DFT results

tetragonal YCuSn2 (P4/nmm) by r²SCAN => total magnetic moment per atom 0.0 μB per atom
L21 ScNi2Al by revTPSS => total magnetic moment per atom 0.0 μB per atom
triclinic SbTeSe4 (P-1) by r2SCAN+rVV10 => total magnetic moment per atom 0.0 μB per atom
SnVO4 (Cmmm) by HSE06 (remark: the magnetic order is undecided) => total magnetic moment per atom 0.2 μB per atom
orthorhombic Mg2OSe (Pmmn) by HSE06 => total magnetic moment per atom 0.0 μB per atom
zinc-blende cobalt(II) oxide by HSE06 => total magnetic moment per atom 0.0 μB per atom
PaN (Fm-3m) by r²SCAN => total magnetic moment per atom 0.0 μB per atom
triclinic TiGe4O10 (P-1) by r²SCAN => total magnetic moment per atom 0.0 μB per atom
trigonal PdGeTe4 (P-3m1) by rev-vdW-DF2 => total magnetic moment per atom 0.0 μB per atom
rhombohedral ordered ZnSe0.8S0.2 (R3m) by r2SCAN+rVV10 => total magnetic moment per atom 0.0 μB per atom
tetragonal Fe3Ir4 (I4/mmm) by r²SCAN => total magnetic moment per atom 0.0 μB per atom
tetragonal ordered Mg0.5Zn0.5Te (P-4m2) by r2SCAN+rVV10 => total magnetic moment per atom 0.0 μB per atom